Simulation summary

* interstitial N in a stack of orthorhombic Hf0.5Zr0.5O2 between TiN(111) electrodes with 5.6 more O per nm², 1.5 Å from the electrode's outer plane at interface 1, 6.3×10¹³ per cm²: LAK (remark: one site in one model; the defect moves or rebonds away from this site) number of electrons transferred from the defect to the electrode (Bader) -0.41, net Bader charge of the N atom -1.90 e
* an O vacancy in a stack of monoclinic HfO2(010) between TiN(001) electrodes with 3.7 more O per nm², 6.7 Å from the electrode's outer plane at interface 2, in the monoclinic HfO2, at a site bonded to 3 Hf, 9.4×10¹³ per cm²: HSE06 (remark: one site in one model) number of electrons transferred from the defect to the electrode (Bader) 1.16, shortest distance across the vacancy, Hf-Hf 3.68 angstrom
* TiN(001)/a-Al₂O₃/TiN(001) stack with an interstitial O, 1.9 Å from the electrode's outer plane at interface 1, 8.6×10¹³ per cm²: HSE06 (remark: one site in one model; the defect moves or rebonds away from this site) number of electrons transferred from the defect to the electrode (Bader) -1.26, net Bader charge of the O atom -1.57 e
* O vacancy in an O-enriched stack of amorphous HfO₂ between W(110) electrodes, 6.2 extra O per nm², 1.5 Å from the electrode's outer plane at interface 1, at a site bonded to 1 Hf + 2 W, 8.8×10¹³ per cm²: r²SCAN (remark: one site in one model) number of electrons transferred from the defect to the electrode (Bader) 0.96, shortest distance across the vacancy, W-W 2.76 angstrom